First-principles data

- monoclinic hafnium dioxide, Si<sub>Hf</sub> defect, overall spin moment 1 μB when the defect charge is -1, 0 μB when it is -2: DD-r2SCAN + one-dimensional multiphonon theory with HSE06 coupling (remark: such values missed their lab check badly, and real capture can be far faster) direct nonradiative multiphonon electron capture cross section at T = 300 K, initial charge state -1 3.2e-16 cm²